RPA on r2SCAN's orbitals gives silver interstitial in amorphous ZrSiO4 (q = +1, mean over supercells) (remark: not checked against measurements; a learned potential made the glass; from 1 of 2 cells) a change from r2SCAN in the barrier to migrate 10 Å from its lowest site of 0.00 eV.